[DFT-r2SCAN] Mn₂Co₄GaSi (manganese cobalt gallium silicide) (space group R3̄m): density of states N(E) averaged over approximately EF ± 0.2 eV = 0.381 states/eV per atom, spin polarization near the Fermi level = 72.13 %, largest atomic spin magnetic moment = 2.934 Bohr magnetons
[DFT-PBEsol] IrPdSi₂ (iridium palladium silicide) (space group Pmn2₁): density of states N(E) averaged over approximately EF ± 0.2 eV = 0.188 states/eV per atom
[DFT-PBEsol] NbTiLaKO₆ (space group F4̄3m): density of states N(E) averaged over approximately EF ± 0.2 eV = 0.209 states/eV per atom
[DFT-PBEsol] Sc3TiO6 (space group P-62m), on the lattice of Y3TiO6: density of states N(E) averaged over approximately EF ± 0.2 eV = 0.646 states/eV per atom, spin polarization near the Fermi level = 43.06 %, largest atomic spin magnetic moment = 0.300 Bohr magnetons
[DFT-PBEsol] intermetallic NbAg (space group R3̄m): density of states N(E) averaged over approximately EF ± 0.2 eV = 0.861 states/eV per atom, Fermi velocity averaged over the Fermi surface = 5.583 10⁵ m/s, energy per atom referenced to the Cmmm structure = 41.08 meV per atom
[LAK] ordered Ta₀.₅Nb₀.₅As (space group Pmm2): density of states N(E) averaged over approximately EF ± 0.2 eV = 0.158 states/eV per atom
[WC] RuCoPtSi₆ (ruthenium cobalt platinum silicide) (space group Imm2): density of states N(E) averaged over approximately EF ± 0.2 eV = 0.370 states/eV per atom
[DFT-PBE] ZnCo2Ge (space group Fm-3m): density of states N(E) averaged over approximately EF ± 0.2 eV = 0.692 states/eV per atom, Fermi velocity averaged over the Fermi surface = 2.469 10⁵ m/s
[DFT (LDA)] CuSnO₂ (copper tin oxide) (space group P4mm) (remark: doubtful): density of states N(E) averaged over approximately EF ± 0.2 eV = 0.371 states/eV per atom
[DFT (LDA)] intermetallic MnCoPd₃Ni₃ (space group P4̄m2): density of states N(E) averaged over approximately EF ± 0.2 eV = 1.179 states/eV per atom, spin polarization near the Fermi level = -66.43 %, largest atomic spin magnetic moment = 3.543 Bohr magnetons
[DFT-PBEsol] intermetallic Fe₃IrPtNi (space group P4mm) (remark: not the ground state; doubtful): density of states N(E) averaged over approximately EF ± 0.2 eV = 1.203 states/eV per atom, spin polarization near the Fermi level = -46.32 %
[rev-vdW-DF2] TaWSeTe₃ (space group P3m1): density of states N(E) averaged over approximately EF ± 0.2 eV = 0.538 states/eV per atom
[DFT-PBEsol] Hf2MoN3 (space group P-3m1): density of states N(E) averaged over approximately EF ± 0.2 eV = 0.439 states/eV per atom
[r²SCAN+rVV10] zirconium ditelluride (ZrTe₂) (space group P6₃/mmc) (remark: doubtful): density of states N(E) averaged over approximately EF ± 0.2 eV = 0.227 states/eV per atom
[DFT-PBE] ordered W₀.₅Mo₀.₅Te₂, freestanding sheet, -1.5% biaxial strain in its plane (remark: doubtful): density of states N(E) averaged over approximately EF ± 0.2 eV = 0.208 states/eV per atom
[DFT (LDA)] η-Cu2In (space group P63/mmc), on the lattice of Ni2In: density of states N(E) averaged over approximately EF ± 0.2 eV = 0.180 states/eV per atom
[DFT-PBE] HfTiN (hafnium titanium nitride) (space group Pmn2₁): density of states N(E) averaged over approximately EF ± 0.2 eV = 0.449 states/eV per atom
[DFT-r2SCAN] HAuO2 (space group Pnnm), at 10 GPa: density of states N(E) averaged over approximately EF ± 0.2 eV = 0.377 states/eV per atom, H − H(Pmn21) = 6.940 meV per atom
[DFT-PBE] Al₄NPSb₂ (space group R3m): density of states N(E) averaged over approximately EF ± 0.2 eV = 0.173 states/eV per atom
[r²SCAN+D3(BJ)] GeHg₂SnO₅ (space group P3m1): density of states N(E) averaged over approximately EF ± 0.2 eV = 0.158 states/eV per atom
[DFT-r2SCAN] PdPt₅Ge₂Si (space group Amm2), -1.5% uniaxial strain along [010]: density of states N(E) averaged over approximately EF ± 0.2 eV = 0.215 states/eV per atom, total energy per atom referenced to zero strain = 1.198 meV per atom, uniaxial stress (+ tensile, − compressive) = -1.622 GPa
[revTPSS] intermetallic CoAg (space group P6̄m2): density of states N(E) averaged over approximately EF ± 0.2 eV = 0.652 states/eV per atom, Fermi velocity averaged over the Fermi surface = 4.790 10⁵ m/s, spin polarization near the Fermi level = -55.67 %, largest atomic spin magnetic moment = 1.836 Bohr magnetons
[DFT-PBE] NbP (space group Pnma), +3.6% biaxial strain in the (100) plane: density of states N(E) averaged over approximately EF ± 0.2 eV = 0.431 states/eV per atom
[DFT-PBEsol] BiSbTe₃ (space group R3m), at 2 GPa (remark: doubtful: the k-mesh, or the interpolation on it, may be too coarse): density of states N(E) averaged over approximately EF ± 0.2 eV = 0.451 states/eV per atom